- WSSe on ZrSeS: r²SCAN+rVV10 with HSE06 band edges conduction-band offset (WSSe minus ZrSeS) 1.51 eV
- WS2/Bi2Se3 vdW heterojunction: r²SCAN+rVV10 with HSE06 band edges conduction-band offset (WS2 minus Bi2Se3) 1.56 eV
- PtSeTe/BiClTe vdW heterojunction: r²SCAN+rVV10 with HSE06 band edges conduction-band offset (PtSeTe minus BiClTe) 0.700 eV
- CdPSe3/BiClTe vdW heterojunction: r²SCAN+rVV10 with HSE06 band edges conduction-band offset (CdPSe3 minus BiClTe) 0.572 eV